First-principles data

HgZnSTe (R3m) / PET-OMat-S (machine-learned potential) / bulk elastic modulus: 44 GPa
SiGe (P6_3mc), (0001)-plane biaxial strain: -1.5% / DFT-PBEsol / frequency of the lowest Γ-point optical mode (negative values denote imaginary frequencies): 50.65 cm^-1
AlB3N4 (Pmm2), at 3 GPa / HSE06@PBE / theoretical min. direct gap: 4.307 eV
TiMg (R-3m) / DFT-PBE (remark: doubtful) / mean density of states in a window of roughly ±0.2 eV centred on E_F: 0.841 states/eV per atom
B2 nickel monoaluminide, uniaxial strain ∥ [111]: -1% / DFT-r2SCAN / mean density of states in a window of roughly ±0.2 eV centred on E_F: 0.390 states/eV per atom / average Fermi velocity: 7.521 10⁵ m/s
hexagonal rhenium diboride, at p = 1.5 GPa / DFT-r2SCAN / a: 2.902 Å / unit-cell parameter c: 7.464 Å / density: 12.68 g/cc / average nearest-neighbor distance ⟨d_NN⟩: 1.956 Å / smallest first-neighbour distance of boron: 1.822 Å / first-shell B bond distance (max.): 1.822 Å; vs measured: ReB2 (P63/mmc) at ambient pressure: density = 12.669 g/cm³ (X-ray); ReB2 (hexagonal, P63/mmc) at ambient pressure: a = 2.9, c = 7.478 Å (powder)
Hf3ZrO8 (Amm2), -0.8% biaxial strain in the (100) plane / PET-OMAD-S+D3(BJ) (machine-learned potential) / strain energy per atom: 1.325 meV atom⁻¹ / ⟨σ_∥⟩ (tension positive): -2.589 GPa
NiPt (R-3m) / DFT-PBE / cell volume per atom: 13.6 Å3/atom